Simulation summary

We ran HSE06 on r2SCAN geometries on a Ga atom (bonded to 4 O; 3.65 Å from the defect) at an O vacancy holding one H (charge -1; as H on metal; the missing O was bonded to 1 In and 2 Ga; nearest metals Ga at 1.6 Å, In at 2.1 Å, Ga at 2.5 Å, Zn at 3.4 Å and In at 3.5 Å) in a-InGaZnO4 (low density, 5.53 g/cc) (remark: such values missed their lab check; a learned potential made the glass; metals trap two of the electrons, and in HSE06 such forms are almost never as stable as charge +1; includes a lasting rearrangement of the glass) and found that its C_Q (e²qQ/h) of ⁷¹Ga is 19.0 MHz.